Simulation summary

Fe$_{2}$CoNi (space group No. 123), +1.5% shear, axes [001] and [100]; GGA-PBEsol; average distance from each atom to its closest neighbor: 2.414 Å; minimum first-shell coordination distance d$_{min}$ of Ni: 2.401 Å; largest Ni–ligand distance in the first coordination shell: 2.885 Å
Ru2AsS (space group Pmm2), on the lattice of Ru2PS; LDA; average distance from each atom to its closest neighbor: 2.334 Å; mean distance between the arsenic site and the 6 closest atoms: 2.585 Å
AgNO$_{3}$ (space group No. 160), in the KNO$_{3}$ lattice; GGA-PBE; average distance from each atom to its closest neighbor: 1.578 Å; mean distance between the silver site and the 9 closest atoms: 2.928 Å
Zn$_{2}$SnSiO$_{6}$ (space group No. 146), +3.38% shear, axes [0001] and [1$\bar{1}$00]; GGA-PBE; average distance from each atom to its closest neighbor: 1.881 Å; minimum first-shell coordination distance d$_{min}$ of Zn: 1.986 Å; largest Zn–ligand distance in the first coordination shell: 2.022 Å
RuAl (space group No. 221), in the NiAl lattice; LDA; average distance from each atom to its closest neighbor: 2.456 Å; mean distance between the ruthenium site and the 8 closest atoms: 2.456 Å
GaAlN$_{2}$ (space group No. 156), in the InAlN$_{2}$ lattice; r²SCAN; average distance from each atom to its closest neighbor: 2.021 Å; mean distance between the gallium site and the 4 closest atoms: 2.054 Å
Ga$_{2}$TeSe (space group No. 187), biaxially strained by -3% in the (0001) plane, cell otherwise fixed; PBE+D3(BJ); average distance from each atom to its closest neighbor: 2.492 Å; minimum first-shell coordination distance d$_{min}$ of Se: 2.492 Å; largest Se–ligand distance in the first coordination shell: 2.492 Å
GeSi$_{15}$ (space group No. 156), +1.2% shear, axes [0001] and [11$\bar{2}$0]; GGA-PBEsol; average distance from each atom to its closest neighbor: 2.351 Å; minimum first-shell coordination distance d$_{min}$ of Ge: 2.367 Å; largest Ge–ligand distance in the first coordination shell: 2.408 Å
A15 V$_{3}$Ga, +5.4% shear, axes [001] and [110]; GGA-PBE; average distance from each atom to its closest neighbor: 2.464 Å; minimum first-shell coordination distance d$_{min}$ of V: 2.394 Å; largest V–ligand distance in the first coordination shell: 3.095 Å
TaIr3O8 (space group Cmmm), -2.25% uniaxial strain along [001], other dimensions held; GGA-PBE; average distance from each atom to its closest neighbor: 1.985 Å; minimum first-shell coordination distance d$_{min}$ of Ir: 1.976 Å; largest Ir–ligand distance in the first coordination shell: 2.064 Å
Al3P2As (space group P3m1), +1.12% shear strain between [11-20] and [1-100]; GGA-PBEsol; average distance from each atom to its closest neighbor: 2.381 Å; minimum first-shell coordination distance d$_{min}$ of As: 2.421 Å; largest As–ligand distance in the first coordination shell: 2.454 Å
MgNb$_{2}$O$_{6}$ (space group No. 60), +2.25% shear, axes [100] and [010]; GGA-PBEsol; average distance from each atom to its closest neighbor: 1.891 Å; minimum first-shell coordination distance d$_{min}$ of O: 1.805 Å; largest O–ligand distance in the first coordination shell: 2.327 Å
Nb$_{6}$BiSb (space group No. 200), +1.5% shear, axes [001] and [110]; r²SCAN; average distance from each atom to its closest neighbor: 2.709 Å; minimum first-shell coordination distance d$_{min}$ of Nb: 2.623 Å; largest Nb–ligand distance in the first coordination shell: 3.288 Å
NiCdCuAl (space group F-43m), on the lattice of NiPtCuAl; GGA-PBE; average distance from each atom to its closest neighbor: 2.575 Å; mean distance between the cadmium site and the 8 closest atoms: 2.575 Å
BiSbTe$_{3}$ (space group No. 156), uniaxial [11$\bar{2}$0] strain of +4.5%, laterally clamped; r2SCAN+D3(BJ); average distance from each atom to its closest neighbor: 3.067 Å; minimum first-shell coordination distance d$_{min}$ of Sb: 3.006 Å; largest Sb–ligand distance in the first coordination shell: 3.213 Å
LaOBiS2, sheet, +3% biaxial strain in its plane; GGA-PBE; average distance from each atom to its closest neighbor: 2.546 Å; thickness d from the bottommost to the topmost atom: 10.67 Å; minimum first-shell coordination distance d$_{min}$ of S: 2.481 Å; largest S–ligand distance in the first coordination shell: 2.951 Å